Calculated properties

Within r2SCAN ΔSCF, a Zn atom (neighbours O at 1.86, 1.89 and 1.94 Å; nearest metal Zn at 3.04 Å; 2.13 Å from the defect) at an O vacancy (charge +2; the missing O was bonded to 1 In and 3 Zn; nearest metals Zn at 2.1 Å, Zn at 2.1 Å, In at 2.5 Å, Zn at 2.8 Å and In at 3.3 Å) in indium zinc oxide (amorphous, 1 In per 3 Zn) (remark: not checked against measurements; a learned potential made the glass; without the cell's charged background, about 0.2 eV higher per unit of positive charge) is found to have a core-electron binding energy shift ΔCEBE of Zn 2p from the Zn mean in the defect-free film of 0.91 eV.
Within harmonic transition-state theory on rev-vdW-DF2, the reaction Zr(MeCp)* → Zr(cyclo[C(CH3)CHCCHCH])* + H* on Al-terminated D023-ZrAl3(110) (remark: this method missed its lab check on barriers) is found to have a base-10 logarithm of the forward reaction rate constant in s⁻¹ at 200 °C of -4.7, a base-10 logarithm of the forward reaction rate constant in s⁻¹ at 300 °C of -1.7, a base-10 logarithm of the forward reaction rate constant in s⁻¹ at 400 °C of 0.4 and a log10 of the reverse rate constant in s⁻¹ at 300 °C, per site at unit coverages of 2.9.
Within ωB97M-V/SMD//B3LYP-D4, the breaking of the In-O bond in a cluster model of In2O3, In(OH)2(H2O)-OIn(OH)2(H2O), on reaction with Cl⁻ in the aqueous phase (3 further explicit waters, etchant at 1 mol/L, a path on which the metal first binds the new group) (remark: this method missed its lab check; a structure keeps a stray imaginary mode; includes the metal's uptake of water; the metal may hold too few waters; forms with a further bridge, which can be much lower, were left out) is found to have an electronic energy of the post-reactive complex measured from the reactants at infinite separation of -88.6 kJ/mol.
SiH3CH3* dissociation to SiH2CH3* + H* on the Co/Si termination of CoSi(100), Cp-precovered at 1.9 nm⁻² (1.56 nm² cell) was studied in harmonic transition-state theory on RPBE//rev-vdW-DF2 (remark: it may split as it lands), where its base-10 logarithm of the forward reaction rate constant in s⁻¹ at 200 °C equals 11.4, its base-10 logarithm of the forward reaction rate constant in s⁻¹ at 300 °C equals 11.7 and its base-10 logarithm of the forward reaction rate constant in s⁻¹ at 400 °C equals 11.9.
W(NtBu)2(NMe2)2 adsorbed on W(110), with half a layer of O in threefold hollows (2×1) (coverage 0.59 per nm², intact) was studied in r2SCAN+rVV10 (remark: not checked against measurements), where its adsorption energy (negative if bound) equals -2.18 eV.
Within PBEsol on r2SCAN+rVV10 geometries, a shorted capacitor of monoclinic (P21/c) HfO2 (001) between Pt(110) electrodes (8 cation planes thick, clamped to the polar phase's lattice, twofold axis a along the polar phase's long axis, fcc Pt strained to fit the film, abrupt single-domain model) (remark: not checked against measurements; the electrode is strained by up to 6.2%; an electrode reconstructed) is found to have a strength of the electric field in the film perpendicular to its plane of 0.0 MV/cm.
polar orthorhombic (Pca21) Hf0.75Zr0.25O2 with uncompensated vacancies on 6.25% of the O sites (stress-free, one quasi-random Hf24Zr8O60 cell, uniform polarization reversal with the polar and spacer layers swapping roles) was studied in r2SCAN+rVV10 (remark: not checked against measurements; an electronic state is unsure; a structure wasn't relaxed in its final electronic state), where its ΔE(reversed − initial), same dopant site occupancy equals 20.7 meV per formula unit.
Within r2SCAN molecular dynamics, one impact of a neutral 50 eV Ar atom on bare (-111)-oriented monoclinic HfO2 surface (incident at 30° from the normal, on a line that passes 0.55 Å from Hf 1.2 Å below the top and 1.68 Å from O 0.6 Å below the top, slab at 0 K) (remark: not checked against measurements; one trajectory, not a mean) is found to have a number of the slab's original bonds that stay broken between surviving atoms after relaxing of 3 and a number of bonds created between the surviving slab atoms after relaxation of 3.
A Ga atom (neighbours O at 1.86, 1.88, 1.95 and 2.17 Å; H at 1.67 Å; nearest metal Ga at 2.94 Å; 1.67 Å from the defect) at an O vacancy holding one H (charge -1; as H on metal; the missing O was bonded to 3 Ga; nearest metals Ga at 1.9 Å, Ga at 2.0 Å, Ga at 2.2 Å, Ga at 3.0 Å and Ga at 3.2 Å) in Ga2O3 in the amorphous state was studied in LAK on r2SCAN geometries (remark: such values missed their lab check; a learned potential made the glass; metals trap two of the electrons), where its quadrupole interaction constant C_Q of the ⁷¹Ga nucleus equals -14.8 MHz and its asymmetry parameter of the nuclear quadrupole interaction equals 0.72.
Within r2SCAN+rVV10, the reaction GaCl3(g) → GaCl2* + Cl* (dissociative adsorption; GaCl2 goes to the Ge rest atom and Cl to the Ge adatom) at an adatom and the nearest rest atom (bare Ge and bare Ge) on clean Ge(111)-2×2 with adatoms (1.66 nm² cell) (remark: this method missed its lab check on barriers) is found to have an activation barrier relative to the adsorbed state of 0.39 eV, a saddle-point energy relative to the separated reactants of -1.45 eV and a reverse activation barrier Ea(rev) of 0.03 eV.
the reaction Ru(acac)2(CO)2* → Ru(acac)2(CO)* + CO* on Ru(10-15) precovered with 4.1 CH3 per nm² (1.69 nm² cell, acac: acetylacetonate) was studied in harmonic transition-state theory on optB88-vdW//rev-vdW-DF2 (remark: the same calculation in rev-vdW-DF2 missed its lab check on clean surfaces' barriers; any barrier to entering the layer is left out; may be too fast, as any rise to the separated fragments isn't counted), where its log10 γ (reaction probability per gas-phase collision with the surface, no blocking by the layer, 300 °C) equals 0.0.
An iron substitutional on zinc in sphalerite ZnSe (net spin 5 μB at charge +1 and 4 μB at charge 0) was studied in r2SCAN + one-dimensional multiphonon theory with HSE06 coupling (remark: such values missed their lab check badly, and real capture can be far faster), where its direct non-radiative multiphonon capture cross-section for holes at room temperature, defect initially in charge state 0 equals 1.7e-16 cm².
Within optB88-vdW on rev-vdW-DF2 geometries, an ordered monolayer of the thiol C6HF5S (R-SH → RS* + H*, R = pentafluorophenyl, H* on a surface anion) on bare rutile TiO2(110) (remark: not checked against measurements; sensitive to the slab's thickness; a small difference, which magnifies errors; at one density or more, not every molecule is bonded to the surface; at one density or more, protons moved, so the layer isn't quite the equation's product) is found to have a reaction energy ΔEr per molecule inserted into the monolayer (from 2.61 to 3.49 molecules/nm², negative if downhill) of -1.1 eV.
Within r2SCAN ΔSCF, an O atom (neighbours Ga at 1.83 Å (which has 4 O), Zn at 1.94 Å (4 O), Zn at 1.99 Å (4 O)) in gallium zinc oxide (amorphous, 1 Ga per 1 Zn) (defect-free, quenched sample 7) (remark: not checked against measurements; a learned potential made the glass) is found to have a core-electron binding energy shift ΔCEBE of O 1s from the O mean in the defect-free film of -0.31 eV.
The etch step *Ta + *Cl → TaCl(g) (the Ta is an adatom, and takes Cl from the terrace) on Ta(110) with 0.8 Cl/nm² on the terrace (1.23 nm² cell) was studied in r2SCAN+rVV10, where its ΔZPE‡ equals -0.02 eV.
A Zr atom (bonded to 5 O at 2.03 to 2.33 Å and 1 H at 2.11 Å; bonded to the added H; 3.0 Å into the orthorhombic Hf0.5Zr0.5O2 from the electrode's outer plane that the polarization points away from) at interstitial H (1.5 Å into the orthorhombic Hf0.5Zr0.5O2 from the electrode's outer plane that the polarization points away from) in a stack of orthorhombic Hf0.5Zr0.5O2 sandwiched between W(001) electrodes was studied in r2SCAN ΔSCF (remark: atoms' shifts narrowly missed their lab check; one small model of the interface; without the defect, a final state screened by an electron from the metal, up to 1 eV under the poorly screened one; a final state screened by an electron from the metal, up to 1 eV under the poorly screened one), where its defect-induced shift in the Zr 3d binding energy of the same atom equals 0.13 eV.
Cl on O's site next to Nb on Zr's site in monoclinic ZrO2 [P21/c] (charge +1, spin 1/2, on the O site with 3 Zr at a mean 2.09 Å, about C1 symmetry, nucleus: O with 1 Nb at 2.03 Å and 3 Zr at 2.16 to 2.29 Å, 2.03 Å from the atom with the most spin) was studied in r2SCAN on HSE06 geometries, where its ¹⁷O NQCC equals -1.12 MHz and its net unpaired spin inside the atomic Voronoi polyhedron equals 0.059 electrons.
Within r2SCAN on HSE06 geometries, N on B's site next to O on N's site in h-BN [P63/mmc] (at the measured lattice, charge 0, spin 1/2, about Cs symmetry, nucleus: N with 1 N at 1.39 Å and 2 B at 1.44 to 1.48 Å, 1.39 Å from the atom with the most spin, mean of 2 alike) (remark: in a test radical the isotropic part was over 25% off the all-electron value) is found to have an isotropic hyperfine parameter A_iso of ¹⁴N of 0.76 MHz and a dipolar hyperfine coupling T of ¹⁴N (A∥ = A_iso + 2T) of 3.26 MHz.
heavily doped AlAs (F-43m) with 3.12% substitution of As by C ([C] = 6.8×10²⁰ cm⁻³) (periodic array of neutral dopants, at the undoped r2SCAN lattice, no spin-orbit coupling) was studied in LAK on r2SCAN geometries (remark: not checked against measurements), where its E_VBM − EF equals 0.131 eV and its distance of the Fermi level below the bottom of the conduction band equals 2.267 eV.
Within r2SCAN meta-GGA, a ruthenium substitutional on barium in rhombohedral BaTiO3 [R3m] (remark: the spin is unsure) is found to have an on-site magnetic moment of Ru in the +2 charge state, integrated over the PAW sphere of 1.53 Bohr magnetons, an on-site magnetic moment of Ru in the +1 charge state, integrated over the PAW sphere of 0.88 Bohr magnetons and an on-site magnetic moment of Ru in the -1 charge state, integrated over the PAW sphere of 1.04 Bohr magnetons.
cation-codoped polar orthorhombic HfO2 containing Ba (6.25% of cation sites) and Nb (12.5% of cation sites) (stress-free, one quasi-random Hf26Nb4Ba2O64 cell) was studied in r2SCAN+rVV10 (remark: not checked against measurements), where its ε∞ (mean) equals 4.98.
neutral hydrolysis of the Si-O bond of Si(CH2OH)(OH)2-OSiH3 in water (cluster model of a low-k film or silane monolayer) (3 further explicit waters, in pure water, associative path) was studied in PBE0-D3(BJ)/SMD//B3LYP-D4 (remark: this method missed its lab check), where its Gibbs energy change ΔG for forming the prereaction complex from the separated reactants at 25 °C equals 3.2 kJ/mol, its Gibbs energy of the addition intermediate at 25 °C measured from the isolated reactants equals 73.6 kJ/mol and its Gibbs free energy change from the separated reactants to the product complex at 25 °C equals 17.4 kJ/mol.
Within ωB97M-V//ωB97X-D3(BJ), an intermediate of the gas-phase oxidative addition IrCl3 + SiH2Cl2 → Ir(SiH2Cl)Cl4 (triplet, with both the old and the new bonds, off the path) (remark: not checked against measurements; strong spin-orbit coupling is left out) is found to have a relative enthalpy ΔH at 298 K (isolated reactants taken as zero) of -39.7 kJ/mol.
The band of the antisymmetric C-H stretch of CH3 bonded to Si (the lower in wavenumber of 2 such; one mode per cell) at the reacting site after the step O-H* + O-SiMe2(NMe2)* → (O)2SiMe2* + HNMe2 (earlier: SiMe2(NMe2)2 binds at O-H and loses NMe2 as HNMe2) on amorphous InGaZnO4 with 6.9 OH/nm² (1.2 nm² cell) was studied in rev-vdW-DF2 (remark: not checked against measurements; one small patch, and a learned potential made the glass; the product may have lower forms), where its out-of-plane IR intensity per cell equals 3.2 km/mol.
the gas-phase dissociative electron attachment e⁻ + V(vinyl)4 → V(vinyl)3⁻ (rearranged) + C2H3 was studied in B2GP-PLYP-D3(BJ)//ωB97X-D3(BJ) (remark: not checked against measurements), where its thermodynamic energy threshold E_thr at 0 K equals 1.34 eV.
The ligand transfer O* + BF3 → O-BF2* + F*, which hands F to a top Al atom (originally bonded to 3 O) on bare α-Al2O3(0001) (1.37 nm² cell) was studied in RPBE//r2SCAN+rVV10 (remark: not checked against measurements; other bonds change too), where its energy change from the separated reactants to the product equals -1.72 eV.
Within HSE06 ΔSCF on r2SCAN+rVV10 geometries, a Si atom (in C6H18N3Si; bonded to 3 N, and to N of the surface) of the adsorbed product of the step N-H* + SiH(NMe2)3 → N-Si(NMe2)3* + H2 on β-Si3N4(0001) with 6.0 NH2 and 6.0 NH per nm² (coverage 0.67 per nm²) (remark: not checked against measurements; the product may have lower forms) is found to have a Si 2p3/2 XPS binding-energy shift relative to Si bonded to H and 3 N in SiH(NMe2)3 vapour of -0.94 eV.
B on Al's site next to a vacancy of N in wurtzite AlN [P63mc] (net spin 1 μB at charge -2 and 0 μB at charge -3, in a metastable form at charge -2) was studied in r2SCAN meta-GGA (remark: it has rearranged away from the named sites; one charge is never the lowest (negative U); the same atoms are lower as another defect; such values missed their lab check), where its 0 K emission peak width (FWHM) for capture of a VBM hole by the -3 charge state equals 0.49 eV.
A lithium substitutional on hafnium in ordered Hf0.5Zr0.5O2 [P2_1] (an ordered alloy) was studied in G₀W₀@r2SCAN + r2SCAN relaxation energies (remark: a charge may not be stable; the host's gap may be too narrow; the carriers probably lie mostly on the host's atoms; a doubtful quasiparticle; not converged with the cell's size; not checked against measurements), where its E(-1/0) - E_VBM equals 0.64 eV.
Co on Si's site in 3C-SiC [F-43m] (net spin 4 μB at charge -1 and 3 μB at charge -2) was studied in DD-r2SCAN (remark: the spin is unsure), where its ΔQ in the one-dimensional configuration coordinate diagram (-1/-2) equals 0.48 amu^½ Å and its largest atom displacement on changing charge state, -1/-2 equals 0.04 Å.
The reaction AsH2C(CH3)3(g) + CH3* → AsHC(CH3)3* + CH4(g) (exchange with a surface group; the molecule's H atom bonds to the surface group's C atom, and the rest of the molecule stays on the surface) at a surface Ga atom on otherwise clean GaSb(110) surface (a neighbouring Sb bears H, 1.58 nm² cell) was studied in transition-state theory on r2SCAN+rVV10 (remark: not checked against measurements), where its log10 k_ads→TS (k in s⁻¹) at 400 °C equals 3.5, its log10 k_ads→TS (k in s⁻¹) at 550 °C equals 5.1 and its log10 k_ads→TS (k in s⁻¹) at 700 °C equals 6.2.
Within LAK on r2SCAN geometries, a Ga atom (bonded to 4 O at 1.79 to 1.89 Å) (the lower in coupling of 2 such) in indium gallium oxide (amorphous, 1 In per 5 Ga) (defect-free, quenched sample 6) (remark: such values missed their lab check; a learned potential made the glass) is found to have a quadrupole interaction constant C_Q of the ⁷¹Ga nucleus of -20.2 MHz.